Simulation summary

* tetragonal Ag2CuPS4 in I-4, (100) surface plane, 5.5 Å slab: HSE03 calculated minimum direct band gap 2.789 eV
* Si2Te3S in P1: rev-vdW-DF2 B0 13 GPa